Calculated properties

Q: What does DFT (r2SCAN) give for IrMnMoSi (F-43m, #216)?
A: The site-projected magnetic moment of Mo is -0.81 μ_B, the site-projected magnetic moment of Mn is 3.03 μ_B and the site-projected magnetic moment of Ir is 0.04 μ_B.

Q: What does r2SCAN+rVV10 shifted to the HSE06 gap give for NpCdCsSe3 (Cmcm, #63)?
A: The refractive index in the long-wavelength limit is 2.33, the ε_inf is 5.45, the n(589 nm) is 2.66, the long-wavelength birefringence is 0.236, the optical birefringence at 589 nm is 0.720 and the photon energy at which the direct absorption coefficient reaches 1 μm⁻¹ is 2.14 eV.

Task: estimate the r2SCAN+rVV10 result for KSrTaS4 (P21/m).
Answer: EFG tensor eigenvalue Vzz for K -0.44 ×10²¹ V/m², EFG asymmetry parameter η at the K site 0.36, K quadrupolar coupling magnitude 0.641 MHz, highest ν_NQR(K) 0.327 MHz, EFG tensor eigenvalue Vzz for Sr 3.97 ×10²¹ V/m² and EFG asymmetry parameter η at the Sr site 0.58

Q: What does DFT (r2SCAN) give for Cu2Ti (Cmcm, #63)?
A: The shear modulus of elasticity is 54.2 GPa, the Young's modulus is 145 GPa, the Poisson's coefficient ν is 0.34, the ρ is 7.39 g cm⁻³, the K is 151 GPa and the universal anisotropy index A^U is 1.5.